| crystal | space group | method | E_mix (ref. Pb₂SO₅ and Ba₂SO₅, both C2/m) [meV atom⁻¹] |
|---|---|---|---|
| monoclinic Ba₃PbS₂O₁₀ | Cm | PW91 | -48.56 |